Computed values

When F-43m BP(110) on F-43m ZnTe(110) is calculated with r2SCAN+rVV10, the work of separation is 0.72 J/m², the shortest distance across is 2.33 Å and the interface dipole is 0.82 eV.

When a film of Cu3Au(111) on Mg-terminated KMgF3(001) is calculated with r2SCAN+rVV10 (remark: this method failed a lab check: a work of adhesion's change between two substrates), the work of separation is 0.50 J/m², the work of adhesion (at most twice the metal's surface energy) is 0.50 J/m² and the contact angle is 134 degrees.

When YSe(100) (Fm-3m) on CdS(100) (F-43m) is calculated with r2SCAN+rVV10 (remark: this method failed a lab check: work of separation), the work of separation is 1.11 J/m².

We ran r2SCAN+rVV10 on a film of Pd(001) on Ti-terminated PbTiO3(100) (remark: this method failed a lab check: a work of adhesion's change between two substrates) and found that its work of separation is 1.43 J/m², its work of adhesion (at most twice the metal's surface energy) is 1.43 J/m² and its contact angle is 109 degrees.

When ZnS(100) (F-43m) on HfO2(100) (P42/nmc) is calculated with r2SCAN+rVV10, the work of separation is 1.24 J/m², the shortest distance across is 1.95 Å and the interface dipole is 1.09 eV.

We ran r2SCAN+rVV10 on PdTe2(0001) (P-3m1) on Nb5Se4(110) (I4/m) and found that its work of separation is 0.82 J/m², its shortest distance across is 2.79 Å and its contact potential is 1.11 eV.

We ran r2SCAN+rVV10 on Ti2GaN(0001) (P63/mmc) on ZnTiO3(0001) (R-3) (remark: this method failed a lab check: work of separation) and found that its work of separation is 2.77 J/m².

When Al2TiO5(010) (Cmcm) on GaAs(110) (F-43m) is calculated with r2SCAN+rVV10, the work of separation is 0.25 J/m², the shortest distance across is 1.96 Å and the interface dipole is 0.33 eV.

We ran r2SCAN+rVV10 on a film of Bi(0001) on TaSi2(0001) and found that its work of separation is 1.21 J/m², its work of adhesion (at most twice the metal's surface energy) is 0.62 J/m², its contact angle is 0 degrees and its spacing is 2.67 Å.

When I4/mcm Ba3TiS5(001) on Cmcm Sr3Sn2O7(100) is calculated with r2SCAN+rVV10, the work of separation is 0.57 J/m², the shortest distance across is 2.63 Å and the interface dipole is 2.24 eV.

When Im-3m Li(110) on R-3m B6P(10-11) is calculated with r2SCAN+rVV10 (remark: this method failed a lab check: work of separation), the work of separation is 2.94 J/m².

We ran r2SCAN+rVV10 on CrBr3(0001) (R-3) on WS2(0001) (P63/mmc) and found that its work of separation is 0.26 J/m², its shortest distance across is 3.54 Å and its interface dipole is -0.03 eV.

We ran r2SCAN+rVV10 on P-6m2 NbN(10-10) on F-43m NiMnSb(100) and found that its work of separation is 2.60 J/m², its shortest distance across is 2.03 Å and its contact potential is 1.63 eV.

We ran r2SCAN+rVV10 on BaTiO3(100) (Amm2) on MgGeAs2(100) (I-42d) and found that its work of separation is 1.36 J/m², its shortest distance across is 1.80 Å and its interface dipole is 0.03 eV.

We ran r2SCAN+rVV10 on BaO(100) (Fm-3m) on Sb2S3(100) (Pnma) and found that its work of separation is 0.34 J/m², its shortest distance across is 3.38 Å and its interface dipole is -0.96 eV.

We ran r2SCAN+rVV10 on Ir(110) (Fm-3m) on Si3N4(10-10) (P31c) (remark: this method failed a lab check: work of separation) and found that its work of separation is 3.06 J/m².

We ran r2SCAN+rVV10 on KErS2(10-14) (R-3m) on InAs(110) (F-43m) and found that its work of separation is 0.50 J/m², its shortest distance across is 2.67 Å and its interface dipole is -1.01 eV.

We ran r2SCAN+rVV10 on ZrO2(100) (P42/nmc) on LaAlO3(01-12) (R-3c) and found that its work of separation is 1.86 J/m², its shortest distance across is 1.98 Å and its interface dipole is 1.52 eV.

We ran r2SCAN+rVV10 on Hf3AlN(001) (Cmcm) on Pb2ZrTiO6(100) (I4mm) [perovskite (110)] (remark: this method failed a lab check: work of separation) and found that its work of separation is 3.01 J/m².

We ran r2SCAN+rVV10 on HfO2(101) (P42/nmc) on ScVO4(100) (I41/amd) and found that its work of separation is 1.24 J/m², its shortest distance across is 2.05 Å and its interface dipole is 0.19 eV.

We ran r2SCAN+rVV10 on a film of Cu(111) on Mo5Si3(101) and found that its work of separation is 3.46 J/m², its work of adhesion (at most twice the metal's surface energy) is 3.46 J/m² and its spacing is 1.81 Å.

We ran r2SCAN+rVV10 on NbPd3(101) (I4/mmm) on BaTi2O5(10-1) (C2) (remark: this method failed a lab check: work of separation) and found that its work of separation is 2.33 J/m².

We ran r2SCAN+rVV10 on PtCoO2(01-12) (R-3m) on HfS2(0001) (P-3m1) (remark: this method failed a lab check: work of separation) and found that its work of separation is 0.63 J/m².

We ran r2SCAN+rVV10 on LaCuOS(001) (P4/nmm) on Cu2ZnGeTe4(001) (I-4) and found that its work of separation is 1.20 J/m², its shortest distance across is 2.31 Å and its interface dipole is -0.25 eV.

We ran r2SCAN+rVV10 on ScAl3(111) (Pm-3m) on Ti3Al(0001) (P63/mmc) and found that its work of separation is 3.67 J/m², its shortest distance across is 2.76 Å and its contact potential is 0.03 eV.

We ran r2SCAN+rVV10 on AgInTe2(001) (I-42d) on AgI(100) (F-43m), lattice match 2 and found that its work of separation is 0.94 J/m², its shortest distance across is 2.71 Å and its interface dipole is -0.39 eV.

When F-43m BeTe(110) on P-4m2 AlGaAs2(112) [zincblende (110)], fit 4 is calculated with r2SCAN+rVV10, the work of separation is 0.54 J/m², the shortest distance across is 2.24 Å and the interface dipole is -0.16 eV.

We ran r2SCAN+rVV10 on a film of Al(001) on CaF2(111) (remark: this method failed a lab check: a work of adhesion's change between two substrates) and found that its work of separation is 0.35 J/m², its work of adhesion (at most twice the metal's surface energy) is 0.35 J/m² and its contact angle is 135 degrees.

When Fm-3m SnTe(110) on R-3m CaCN2(01-12) is calculated with r2SCAN+rVV10, the work of separation is 0.37 J/m², the shortest distance across is 2.40 Å and the interface dipole is 0.99 eV.

We ran r2SCAN+rVV10 on BaTiO3(100) (P4mm) on SnF3(100) (Fm-3m) and found that its work of separation is 0.96 J/m² and its shortest distance across is 1.95 Å.

We ran r2SCAN+rVV10 on Pt(111) (Fm-3m) on In4Se3(010) (Pnnm) (remark: this method failed a lab check: work of separation) and found that its work of separation is 1.72 J/m².

When a film of Tl(0001) on Na2O(111) is calculated with r2SCAN+rVV10 (remark: this method failed a lab check: a work of adhesion's change between two substrates), the work of separation is 0.43 J/m², the work of adhesion (at most twice the metal's surface energy) is 0.43 J/m² and the contact angle is 95 degrees.